DFT results

3C-SiC (space group F-43m) doped with 1.5×10²¹ cm⁻³ Bi occupying 3.12% of the C sites, without spin-orbit coupling, periodic arrangement of neutral dopant atoms, undoped bulk r2SCAN cell dimensions
functional: HSE06 on r²SCAN geometries
remark: not checked against measurements
Fermi level above the conduction band edge (undoped host with as many electrons in jellium): 0.668 eV

gaseous Ru(chd)(CO), name: carbonyl(1,3-cyclohexadiene)ruthenium
functional: PBE0-D3(BJ)//ωB97X-D3(BJ)
remark: not checked against measurements
vertical ionization energy: 7.32 eV
adiabatic ionization energy: 6.67 eV
vertical electron affinity: 0.55 eV
adiabatic electron affinity: 0.80 eV
anion vertical detachment energy: 0.92 eV

the reaction 13/2 CoSi(s) + Co(CO)3(NO)(g) → 15/4 Co2Si(s) + 1/4 Si3N4(s) + 2 SiO2(s) + 3 C(s)
functional: RPBE//rev-vdW-DF2
remark: this method missed its lab check, putting depositions too far uphill
electronic reaction energy: -9.12 eV
reaction free energy with each gas at 1 bar (200 °C): -7.40 eV
reaction free energy with each gas at 1 bar (300 °C): -7.07 eV
reaction free energy with each gas at 1 bar (400 °C): -6.73 eV

tetragonal (P42/nmc) Hf0.5Zr0.5O2, clamped to the polar phase's (011) plane at 0% biaxial strain, in its own lowest orientation, one quasi-random Hf16Zr16O64 cell
functional: HSE06 on r²SCAN+rVV10 geometries
remark: not checked against measurements
calculated band gap: 5.98 eV

bare α-Al2O3(0001), C atom (in C4H10Ga; bonded to 2 H, C and Ga) of reacted GaEt3 (split into C4H10Ga (on Al and O) and C2H5 (on Al)), coverage 0.73 per nm²
functional: r²SCAN ΔSCF on r²SCAN+rVV10 geometries
remark: its lab check passed, but had no case like this; other products may be lower
core-level C 1s binding energy (from the vacuum level of the adsorbate-free surface, calibrated to one measured line): 289.75 eV

near-interface oxygen vacancy in a-HfO2/a-InGa3Zn2O8, 6.3 Å into the amorphous InGa3Zn2O8 from interface 1, total charge +1, reaction: H in the O vacancy → the vacancy + H on a nearby anion
functional: HSE06 + transition-state theory with a kT/h prefactor
remark: one path at one site in one model; not checked against measurements
log10 of the zero-point-corrected forward rate per second (at 125 °C): -0.5
log10 of the zero-point-corrected forward rate per second (at 400 °C): 5.2

reaction Ti(CH3CH(CH3)O)2* → Ti(CH3CH(CH3)O)(CH3C(CH3)O)* + H* on Al-terminated γ-TiAl(110)
functional: r²SCAN+rVV10//rev-vdW-DF2
remark: this method puts whole depositions too far uphill; the energy of spin polarization is rev-vdW-DF2's; the slab's lower magnetic state isn't used
reaction energy (each species adsorbed separately): 0.23 eV

a-Si3N4 surface bearing 4.3 NH2 groups and 4.3 NH groups per nm², reaction N-H* + Hf(NMe2)4 → N-Hf(NMe2)3* + HNMe2 (Hf(NMe2)4 = tetrakis(dimethylamido)hafnium) at a full inhibitor layer of pivalic acid (bound by tBuCOOH + NH2* → C5H9O2* + NH3; 3.4 per nm²), 1.16 nm² supercell, gas pressure 10 Pa
functional: transition-state theory on optB88-vdW//r²SCAN+rVV10
remark: not checked against measurements; from a constrained structure, not a true saddle; its edge-sharing tetrahedra may be unusually reactive; one patch of a glass that a learned potential made; the final products' energy is unknown; the slab has a lower form; with estimated vibrations
log10 of the net rate per site in s⁻¹, ignoring competing reactions (150 °C): -112.9
log10 of the net rate per site in s⁻¹, ignoring competing reactions (250 °C): -92.6
log10 of the net rate per site in s⁻¹, ignoring competing reactions (350 °C): -78.8

Ru (P6_3/mmc), diffusion of interstitial O, top of the minimum-energy path for diffusion along [001], 3 Ru in the first coordination shell of O
functional: r²SCAN
remark: rough, from a coarse k-mesh
relaxation volume: 11.0 Å³

electron-impact cracking of OsI2 gas to OsI⁺ + I + 2e⁻
functional: ωB97M-V//ωB97X-D3(BJ)
remark: not checked against measurements; includes a large, rough spin-orbit shift
thermochemical threshold energy at 0 K: 11.15 eV

bixbyite-structure In2O3(111) surface hydroxylated with 3.4 bridge-bonded OH per nm², reaction O-GaMe2* + H2O → O-GaMe(OH)* + CH4 (co-reactant's ligand exchange; following O-H* + GaMe3 → O-GaMe2* + CH4; the grafted Ga is bonded to one O and one OH of the surface), 1.78 nm² surface cell
functional: transition-state theory on r²SCAN+rVV10
remark: this method missed its lab check on barriers; the barrier may be largely the molecule's release from another site
log10 of the rate constant of crossing the barrier in s⁻¹ (from the adsorbed state, 400 °C): 3.4

polar orthorhombic (Pca21) Hf0.5Zr0.5O2 with Mg on 3.12% of the cation sites and compensating vacancies on 1.56% of the O sites, film orientation (001), +1% biaxial strain, Zr16Hf15MgO63 simulation cell, one quasi-random structure
functional: LDA
remark: not checked against measurements
mean static permittivity (at fixed strain): 23.6
static permittivity normal to the film (at fixed strain): 24.4
mean optical permittivity: 5.25
static permittivity along the long axis a (at fixed strain): 20.6
static permittivity along b (at fixed strain): 25.8
static permittivity along the polar axis c (at fixed strain): 24.4

surface reaction Cu(CH3)(ads) + H(ads) → Cu(ads) + CH4(ads) on Cu(111)
functional: optB88-vdW//rev-vdW-DF2
remark: the same calculation in rev-vdW-DF2 missed its lab check; the saddle is only one stage's, and another may be higher; DFT didn't follow the whole path
activation barrier from the separately adsorbed reactants: 0.77 eV

the gas-phase reaction Cu(dmap)2 → Cu(dmap) + dmap, dmap: 1-dimethylamino-2-propoxo
functional: a collision-limit estimate on ωB97M(2)//PBE0-D3(BJ)
remark: not checked against measurements
log10 of an upper bound on the high-pressure rate constant in s⁻¹ (200 °C): -17.0
log10 of an upper bound on the high-pressure rate constant in s⁻¹ (300 °C): -10.2
log10 of an upper bound on the high-pressure rate constant in s⁻¹ (400 °C): -5.5

gas-phase ion-pair formation e⁻ + ZnH(NMe2) → Zn(NMe2)⁺ + H⁻ + e⁻
functional: PBE0-D3(BJ)//ωB97X-D3(BJ)
remark: not checked against measurements
thermochemical threshold energy at 0 K: 9.90 eV

tetragonal P4mm KNbO3(001) slab between two Co-terminated CoAl(001) contacts held at the same potential, 17 cation planes thick, ending in NbO2, CsCl-type CoAl strained to fit the film, abrupt single-domain model, at the interface that the polarization points toward
functional: r²SCAN+rVV10
remark: not checked against measurements
distance from the film's outermost cations to the electrode's first plane: 1.79 Å
buckling of the electrode's first plane: 0.00 Å
Bader charge of the nearer half of the electrode: 0.75 e/nm²
mean Bader charge of the film's outermost O: -1.18 e
greatest height of the film's O beyond its outermost cations: -0.11 Å